First-principles data

low-density a-InGaZnO4 model with ρ = 5.24 g·cm⁻³, O atom (neighbours Zn at 1.91 Å (which has 4 O), In at 2.06 Å (5 O), In at 2.10 Å (5 O); 2.82 Å from the defect) at interstitial H (charge -1; as H on metal; nearest metals Zn at 1.6 Å, In at 2.0 Å, Ga at 2.9 Å, Ga at 3.1 Å and In at 3.3 Å) by DFT-r2SCAN (remark: not checked against measurements; a learned potential made the glass; usually not the lowest form at this charge; without the cell's charged background, about 0.2 eV higher per unit of positive charge; with the core hole its sign may differ) → O 1s XPS binding energy shift (initial-state approximation) referenced to the mean of all O sites in the defect-free film -1.29 eV, O 1s binding energy shift in the initial-state approximation, relative to the same atom without the defect -1.19 eV